DFT results

The As-S pair (AsSi–SC) in 4H-SiC (No. 186) (4H polytype, charge +1, C3v symmetry, atom: the defect's S, with 3 Si and 1 As as neighbours) was studied in PBEsol at r²SCAN's lattice, where its single-atom (Einstein) wavenumber (stiffest axis, with all other atoms held) equals 408 cm-1.
The S-Sr pair (SO–SrHf) in monoclinic HfO2 (charge +2, at a 3-fold site of O, C1 symmetry, atom: the defect's S, with 2 O, 4 Hf and 1 Sr as neighbours) was studied in RPBE at r²SCAN's lattice, where its single-atom (Einstein) wavenumber (stiffest axis, with all other atoms held) equals 533 cm-1.
Within r²SCAN, B on Ga's site next to Li on Ga's site in wurtzite GaN (P63mc) (charge -2, C1 symmetry, atom: the defect's B, with 4 N as neighbours) (remark: further local modes may be missing) is found to have a single-atom (Einstein) wavenumber (stiffest axis, with all other atoms held) of 721 cm-1, a single-atom (Einstein) wavenumber (middle axis, with all other atoms held) of 582 cm-1 and a single-atom (Einstein) wavenumber (softest axis, with all other atoms held) of 559 cm-1.
C on N's site next to a vacancy of N in BN (F-43m) (charge 0, Cs symmetry, atom: the defect's C, with 4 B as neighbours) was studied in r²SCAN, where its single-atom (Einstein) wavenumber (stiffest axis, with all other atoms held) equals 1064 cm-1, its single-atom (Einstein) wavenumber (middle axis, with all other atoms held) equals 1022 cm-1 and its single-atom (Einstein) wavenumber (softest axis, with all other atoms held) equals 912 cm-1.
Si on Al's site next to Ti on Al's site in wurtzite AlN (P63mc) (charge -1, C1 symmetry, atom: the defect's Si, with 4 N as neighbours) was studied in r²SCAN, where its single-atom (Einstein) wavenumber (stiffest axis, with all other atoms held) equals 630 cm-1, its single-atom (Einstein) wavenumber (middle axis, with all other atoms held) equals 534 cm-1 and its single-atom (Einstein) wavenumber (softest axis, with all other atoms held) equals 523 cm-1.